Computed values

Within transition-state theory on r2SCAN-D4//PBE0-D3(BJ), the gas-phase reaction Ti(OiPr)4 + HF → TiF(OiPr)3 + iPrOH (remark: not checked against measurements; the reactants first form a complex; the barrier from the reactants' complex may be much higher) is found to have a log10 k_eff (s⁻¹) per molecule at 100 Pa co-reactant pressure and 200 °C of 6.0, a log10 k_eff (s⁻¹) per molecule at 100 Pa co-reactant pressure and 300 °C of 5.3 and a log10 k_eff (s⁻¹) per molecule at 100 Pa co-reactant pressure and 400 °C of 4.9. Within transition-state theory on ωB97M(2)//PBE0-D3(BJ), the gas-phase reaction BiCl3 + H2O → BiCl2(OH) + HCl (remark: not checked against measurements; the saddle lies below the separated products; the barrier from the reactants' complex may be much higher) is found to have a log10 k_eff (s⁻¹) per molecule at 100 Pa co-reactant pressure and 200 °C of -1.3, a log10 k_eff (s⁻¹) per molecule at 100 Pa co-reactant pressure and 300 °C of -0.6 and a log10 k_eff (s⁻¹) per molecule at 100 Pa co-reactant pressure and 400 °C of 0.0.